{"compound": "Cs2CuAuCl6(100)", "space_group": "I4/mmm", "system": "7.1-Å-thick slab", "method": "HSE06", "avg. NN distance rNN [Å]": 2.509, "vertical distance between the film's topmost and bottommost nuclei [Å]": 6.989, "shortest interatomic distance [Å]": 2.119}
{"compound": "YSc8", "space_group": "I4/mmm", "method": "r2SCAN", "V/N [Å3/atom]": 25.9}
{"compound": "Ga4Ge2SeS", "space_group": "I-4", "method": "mBEEF", "remark": "doubtful: the cell isn't fully relaxed", "ΔEf [eV per atom]": -0.29}
{"compound": "TiNbPdZn(110)", "space_group": "P4mm", "system": "5.9-Å-thick slab", "method": "HISS+SOC", "WF [eV]": 3.98}
{"compound": "ZrNb2Mo(110)", "space_group": "P4/mmm", "system": "6.8-Å-thick slab", "method": "r2SCAN", "surface energy per unit area [J m-2]": 2.14}
{"compound": "NiAg8", "space_group": "I4/mmm", "method": "PBEsol", "V/N [Å3/atom]": 15.9}
{"compound": "Hf2TaNi(110)", "space_group": "P4/mmm", "system": "13.2-Å-thick slab", "method": "r2SCAN", "surface energy per unit area [J m-2]": 1.99}
{"compound": "GdCuGe(11-20)", "space_group": "P63/mmc", "system": "4.2-Å-thick slab", "method": "PBEsol+SOC", "remark": "doubtful", "mean density of states in a window of roughly ±0.2 eV centred on EF [states/eV per atom]": 0.347}
{"compound": "GeSiCSn(100)", "space_group": "Pmm2", "system": "16.2-Å-thick slab", "method": "HSE06", "mean density of states in a window of roughly ±0.2 eV centred on EF [states/eV per atom]": 0.098}
{"compound": "LaFeRuGe2", "space_group": "I-4m2", "system": "neutral vacancy on the ruthenium sublattice (V_Ru), 25 atoms per supercell", "method": "PBEsol+DMFT", "largest screened d-shell local moment in the paramagnetic phase [μB]": 1.044, "largest unscreened (instantaneous) d-shell local moment [μB]": 2.013}
{"compound": "Hf2TiS4Se2", "system": "neutral S vacancy (next to 3 Hf) in a sheet, 27-atom cell", "method": "PBEsol", "remark": "doubtful: the moment doesn't fit the electron count, so bands are partly filled on this k-mesh", "theoretical largest energy gap near the Fermi level [eV]": 0.498, "theoretical occupied-unoccupied gap [eV]": 0.000}
{"compound": "V4AgAuS8", "space_group": "Cm", "method": "rSCAN", "mean density of states in a window of roughly ±0.4 eV centred on EF [states/eV per atom]": 0.570}